When a tungsten-for-beryllium substitution in alpha-BeO is calculated with DD-RSH-CAM, the minimum W–O interatomic distance in charge state +4 is 1.77 Å, the distance of the W atom from the lattice site, charge +4 is 0.23 Å, the minimum W–O interatomic distance in charge state +3 is 1.77 Å, the distance of the W atom from the lattice site, charge +3 is 0.29 Å, the minimum W–O interatomic distance in charge state +2 is 1.87 Å and the distance of the W atom from the lattice site, charge +2 is 0.26 Å.